Simulation summary

crystal  symmetry  system  theory  remark  result
orthorhombic ordered Sn₀.₂₅Ge₀.₇₅Te  Amm2  -  revTPSS  doubtful: it includes the strain energy of another functional's geometry  ΔEf -0.08 eV per atom
triclinic Sn₅SiGe₆  P1  neutral missing Sn atom (V_Sn) (next to 1 Ge and 3 Sn), 24-atom cell  HSE06 hybrid DFT  -  density of states N(E) averaged over approximately EF ± 0.4 eV 0.210 states/eV per atom
cubic La₇Ac  Fm-3m  -  DFT (PBEsol)  -  calculated VBM–CBM gap 0.00 eV
monoclinic SrZnC₂N₄  P2₁/m  neutral missing Sr atom (V_Sr), 32-atom cell  DFT-LDA  doubtful  total magnetic moment per cell 0.228 μ_B; highest spin moment of any atom 0.073 μ_B
BaAu2AlSn  P4/nmm  neutral Sn-on-Au antisite (9-fold site), 30-atom cell, from the pure elements  r²SCAN+SOC  doubtful: it includes the strain energy of another functional's geometry  formation energy E_f 0.84 eV
monoclinic GaSi₂GeC₃N  Pm  -  DFT-LDA  -  direction-averaged hole mass mh (harmonic mean) 0.591 mₑ; mixing energy relative to GaSi₃C₃N and GaGe₃C₃N in the Pm structure -13.36 meV per atom
tetragonal ScRhPt₂  P4/mmm  -  vdW-DF-cx  -  density of states N(E) averaged over approximately EF ± 0.4 eV 0.804 states/eV per atom
orthorhombic ordered FeSi₁.₇₅Ge₀.₂₅  Imm2  -  PET-OMat-S (machine-learned potential)  -  cell volume per atom 15.1 Å3/atom